First-principles data

r2SCAN gives amorphous Si0.62La0.17Ti0.16Y0.05O1.89 (remark: a learned potential made the glass) a static dielectric constant ε0 of 9.97.